interstitial hydrogen in low-density amorphous InGaZnO4 (5.24 g/cm³), charge -1, as a hydroxyl whose O is bonded to Zn at 2.01 Å, Zn at 2.06 Å, In at 2.45 Å, with the next O 1.92 Å from H by r2SCAN (remark: a learned potential made the glass; this method's wavenumbers just missed their lab check) -> harmonic O-H stretching frequency 3508 cm^-1, oxygen–hydrogen bond length 0.975 Å, net atomic charge of H from Bader analysis 0.58 e
dissociation of adsorbed SiH2CH3 into adsorbed SiHCH3 and H on Ru(0001) by RPBE//rev-vdW-DF2 (remark: not checked against measurements; a bond is so stretched that an adsorbate may be little more than its pieces) -> reaction energy at infinite separation of the adsorbed species -0.12 eV
gas-phase dissociative electron attachment e⁻ + GeMe3(OMe) → GeMe3 + OCH3⁻ by B2GP-PLYP-D3(BJ)//ωB97X-D3(BJ) (remark: not checked against measurements) -> thermodynamic threshold energy at 0 K 2.55 eV
a-Al2O3 with an OH site density of 7.2 sites/nm², reaction Mo(cht)(CO)3 → Mo(cht)(CO)2* + CO (Mo(cht)(CO)3 = tricarbonyl(cycloheptatriene)molybdenum) at a full inhibitor layer of butylphosphonic acid (bound by BuPO3H2 + OH* → PC4H10O3* + H2O; 5.4 per nm²), 1.11 nm² cell, gas at 10 Pa by transition-state theory on r2SCAN+rVV10 (remark: not checked against measurements; from a constrained structure, not a true saddle; one patch of a glass that a learned potential made; the final products' energy is unknown; the reference layer relaxed to a lower form; the slab has a lower form; with estimated vibrations) -> log10(r_net / s⁻¹) per site at 150 °C, competing reactions neglected -154.4, log10(r_net / s⁻¹) per site at 250 °C, competing reactions neglected -125.3, log10(r_net / s⁻¹) per site at 350 °C, competing reactions neglected -105.5
clean Ir(111), H2 adsorbed, 1.02 nm² cell by transition-state theory on optB88-vdW//r2SCAN+rVV10 (remark: not checked against measurements) -> log10 of the first-order rate constant for molecular desorption in s⁻¹ at 150 °C 11.4, log10 of the first-order rate constant for molecular desorption in s⁻¹ at 250 °C 11.3, log10 of the first-order rate constant for molecular desorption in s⁻¹ at 350 °C 11.3, log10 of the first-order rate constant for molecular desorption in s⁻¹ at 450 °C 11.2
gas-phase reaction Mo(NEtMe)5 → Mo(NHMe)(NEtMe)4 + C2H4 by transition-state theory on r2SCAN-D4//PBE0-D3(BJ) (remark: not checked against measurements) -> base-10 logarithm of the high-pressure limiting rate constant (in s⁻¹) at 200 °C -14.8, base-10 logarithm of the high-pressure limiting rate constant (in s⁻¹) at 300 °C -10.0, base-10 logarithm of the high-pressure limiting rate constant (in s⁻¹) at 400 °C -6.6
dissociative electron ionisation of isolated Te(SiH3) (products: Te, SiH3⁺, 2 e⁻) by PBE0-D3(BJ)//ωB97X-D3(BJ) (remark: not checked against measurements) -> thermodynamic threshold energy at 0 K 10.91 eV
reconstructed hydroxylated hexagonal La2O3(0001) with OH groups after adsorption of 3.3 HF/nm², reaction HF(g) → HF(surface, split or whole), 1.20 nm² cell by rev-vdW-DF2//r2SCAN+rVV10 (remark: not checked against measurements; a rebuilt layer, which a real surface needn't reach) -> coverage-averaged reaction energy, 0 → this coverage -1.91 eV, mean reaction energy between 1.7 nm⁻² and this coverage -2.01 eV
gaseous Cu(OAc)2, name: bis(acetato)copper by ωB97M-V//ωB97X-D3(BJ) (remark: not checked against measurements; far from the other functionals; spin-contaminated) -> ionization energy without geometry relaxation 9.82 eV
gas-phase dissociative electron attachment e⁻ + PtMe(cod) → Pt(cod) + CH3⁻, cod: 1,5-cyclooctadiene by ωB97M-V//ωB97X-D3(BJ) (remark: not checked against measurements) -> thermodynamic threshold energy at 0 K 2.69 eV
gaseous WCl3Br, name: bromotrichlorotungsten by ωB97X-D3(BJ) -> vibrational zero-point energy 0.121 eV, min. harmonic vib. freq. 69 cm^-1, largest harmonic wavenumber 423 cm^-1
Pt_3 cluster on the clean MgO(100) surface, lowest form found, unreacted with the surface by PBEsol (remark: the same calculation in r2SCAN+rVV10 missed its lab check) -> island binding energy per atom with respect to well-separated adatoms (> 0 if bound) 1.05 eV, dissociation energy for loss of one atom as an isolated adatom 2.28 eV, ΔE per atom relative to bulk metal 2.48 eV